DFT results

With r2SCAN, we obtain for the (11$\bar{1}$) Nb$_{2}$Sn$_{2}$O$_{7}$ surface [C2/m, #12] a surface energy of 0.28 J/m2. With r2SCAN, we obtain for ThZn$_{4}$La$_{2}$O$_{4}$S$_{5}$ [P$\bar{4}$m2, #115] a bulk modulus of 90 GPa. With r2SCAN, we obtain for MgWO$_{4}$·H$_{2}$O [P$\bar{1}$, #2] a depth of the self-trapped electron's level of 2.62 eV, an electron self-trapping energy of 1.25 eV and a depth of the level of an electron self-trapped on W of 2.62 eV. With r2SCAN, we obtain for Ni$_{2}$AsTe$_{2}$ [P6$_{3}$/mmc, #194] an energy of formation of -0.25 eV/atom. Calculations on the (001) surface of Ba4Ti4Ge5O22 [C2/m] with r2SCAN yield a surface energy of 1.07 J/m2. Calculations on Hf$_{6}$Sc$_{2}$RbCsN$_{10}$ [Pm, #6] with r2SCAN yield a density of 9.36 g/cm³, an energy above competing phases of 43 meV/atom, a cohesive energy of 6.51 eV/atom and a states at Fermi level of 0.12 per eV per atom. With r2SCAN, we obtain for ZnMn$_{2}$C [P6$_{3}$/mmc, #194] an energy of formation of -0.08 eV/atom. Calculations on ScSbSe$_{3}$ [P2$_{1}$/c, #14] with r²SCAN+rVV10 yield a volume of 27.2 Å³/atom. Calculations on Zn$_{3}$Au$_{4}$Cu$_{4}$Pt$_{20}$Ni$_{11}$ [C2/m, #12] with r2SCAN yield an energy of formation of -0.18 eV/atom. With r2SCAN, we obtain for InCuPt$_{2}$ [P4/mmm, #123] a bulk modulus of 190 GPa. With r2SCAN, we obtain for the (101) Ga$_{2}$HgO$_{4}$ surface [Pnma, #62] a surface energy of 0.95 J/m2. With r2SCAN, we obtain for the (111) Ir$_{3}$RhSi$_{2}$ surface [P$\bar{4}$m2, #115] a surface energy of 2.26 J/m2. Calculations on VKF$_{6}$ [R$\bar{3}$, #148] with r2SCAN yield a volume of 13.9 Å³/atom. With r2SCAN, we obtain for IrNi$_{2}$Re$_{3}$ [Pmma, #51] a density of 18.23 g/cm³, an energy above competing phases of 75 meV/atom, a cohesive energy of 6.59 eV/atom and a states at Fermi level of 0.69 per eV per atom. Calculations on Sm$_{2}$GeSb [Cmcm, #63] with r2SCAN yield a mean energy of a set of vacancies of 1.82 eV. Calculations on NdSbTe [P4/nmm, #129] with r²SCAN+rVV10 yield a volume of 29.7 Å³/atom. Calculations on MgSiF$_{6}$ [Fm$\bar{3}$m, #225] with r2SCAN yield a net moment of 0.00 μB/atom. With r2SCAN, we obtain for the (001) surface of Zr3Ge2As [I-4m2] a work function of 4.28 eV. With r2SCAN, we obtain for Cu6GeSi2S9 [Cc] a net moment of 0.00 μB/atom. Calculations on the (010) Sn$_{6}$TiGa$_{16}$NiO$_{40}$ surface [P1, #1] (ISPIN = 1) with r2SCAN yield a surface energy of 1.07 J/m2. With RPBE, we obtain for InMgSi$_{2}$Te$_{6}$ [R3, #146] (remark: on (0001)) a potential of zero charge in RPBE of 0.61 V and a double layer's capacitance in RPBE of 12.9 μF/cm². With r2SCAN, we obtain for HgCuHf$_{3}$B$_{5}$ [P$\bar{3}$m1, #164] a volume of 12.1 Å³/atom. With r²SCAN+rVV10, we obtain for TcB3O8 [P212121] a bulk modulus of 9 GPa. Calculations on Co$_{3}$FeMn$_{2}$Si$_{2}$ [R3m, #160] with r2SCAN yield a density of 7.50 g/cm³, an energy above competing phases of 72 meV/atom, a cohesive energy of 4.69 eV/atom and a states at Fermi level of 0.29 per eV per atom. With r²SCAN+rVV10, we obtain for La$_{2}$AsN [R$\bar{3}$m, #166] a theoretical band gap of 0.00 eV. With r²SCAN+U, we obtain for V2SiO4 [Pnma] a density of 4.16 g/cm³ and an energy above competing phases of 27 meV/atom. Calculations on GdLa$_{17}$O$_{24}$Cl$_{6}$ [P1, #1] with r2SCAN yield a bulk modulus of 70 GPa. With r2SCAN, we obtain for TaAc$_{6}$O$_{12}$ [R$\bar{3}$, #148] a density of 8.59 g/cm³, an energy above competing phases of 58 meV/atom, a cohesive energy of 6.79 eV/atom and a states at Fermi level of 0.58 per eV per atom. Calculations on As on Se's site in KScSe2 [R-3m] with the study of a defect (r²SCAN, against HSE06's band edges, with one trapped carrier's self-interaction removed) yield a defect's formation energy in mid-gap, under the growth that favours it of 0.77 eV. Calculations on H at an interstitial site (H$_{\mathrm{i}}$) in Rh$_{9}$Co$_{2}$Fe [P$\bar{3}$m1, #164] with r2SCAN yield a binding energy of one added H atom of -0.13 eV, a volume that one added H atom takes up of 2.6 Å³, a change of the cell's net moment with one H atom added of -0.46 μB and a net moment lost on adding one H atom of 0.46 μB. With G0W0@r²SCAN, we obtain for monoclinic VInO$_{4}$ [C2/m, #12] a theoretical band gap by G0W0 of 5.25 eV. Calculations on TiHgO$_{3}$ [P2$_{1}$/c, #14] with DD-r²SCANH with spin-orbit coupling yield a theoretical band gap of 4.43 eV.